Simulation summary

[r²SCAN molecular dynamics] rearranged form of bare monoclinic HfO2(001), then modified (O replaced by 2 Br: 2.8 per nm²), recoil ejection of HfBr2 from the surface, kick along the outward normal to the group HfBr2 as a whole with ligands that it shared with its neighbours, which has 3 Hf-O and 2 Br-Hf bonds to the surface and whose Hf lies 2.47 Å below the highest atom, 1.06 nm² cell at 0 K (remark: not checked against measurements): outward kinetic energy left to the HfBr2O once it has escaped (estimated after a recoil of 12.62 eV) = 1.40 eV, outward kinetic energy left to the HfBr2O once it has escaped (estimated after a recoil of 21.03 eV) = 10.07 eV